Calculated properties

| Formula | Case | Theory | Remark | Result |
|---|---|---|---|---|
| reaction Ru(CH2CHCHCH2)(PhEt)* → Ru(CH2CHCHCH)(PhEt)* + H* on Ru(10-11) | PhEt: ethylbenzene | rev-vdW-DF2 | the barrier may be far too high, as the path may not begin at the reactant's lowest pose | C-H bond length in the transition state (breaking bond) 1.55 Å; magnitude of the TS imaginary frequency with the slab atoms held fixed 938 cm^-1; net adsorbate charge at the transition state from Bader analysis -0.72 e; zero-point vibrational energy correction to the forward reaction barrier -0.13 eV |
| the reaction CCHCHCCCH2CC* + O* → CCHCHCCCHCC* + OH* on Ir(211) | - | rev-vdW-DF2 | - | C-H bond length in the transition state (breaking bond) 1.41 Å; H–O distance in the transition state, forming bond 1.20 Å; magnitude of the TS imaginary frequency with the slab atoms held fixed 1358 cm^-1; net adsorbate charge at the transition state from Bader analysis -1.56 e; zero-point vibrational energy correction to the forward reaction barrier -0.13 eV |
| conversion of the ring species cyclo[CCHCH(O)CHCHCH]* to cyclo[CCCH(O)CHCHCH]* with release of H* onto Mo(321) | - | rev-vdW-DF2 | - | C-H bond length in the transition state (breaking bond) 1.44 Å; magnitude of the TS imaginary frequency with the slab atoms held fixed 863 cm^-1; net adsorbate charge at the transition state from Bader analysis -2.22 e; zero-point vibrational energy correction to the forward reaction barrier -0.15 eV |
| reaction Ni(EtCp)2* + O* → Ni(cyclo[C(CHCH3)CHCHCHCH])(EtCp)* + OH* on Ni(111) | - | rev-vdW-DF2 | the barrier may be too low, as DFT didn't follow the whole path | C-H bond length in the transition state (breaking bond) 1.56 Å; H–O distance in the transition state, forming bond 1.10 Å; magnitude of the TS imaginary frequency with the slab atoms held fixed 402 cm^-1; net adsorbate charge at the transition state from Bader analysis -0.66 e; zero-point vibrational energy correction to the forward reaction barrier -0.15 eV |
| conversion of the ring species cyclo[CCHCHCHCH]* to cyclo[CCCHCHCH]* with release of H* onto Rh(211) | - | rev-vdW-DF2 | - | C-H bond length in the transition state (breaking bond) 1.57 Å; magnitude of the TS imaginary frequency with the slab atoms held fixed 782 cm^-1; net adsorbate charge at the transition state from Bader analysis -0.47 e; zero-point vibrational energy correction to the forward reaction barrier -0.16 eV |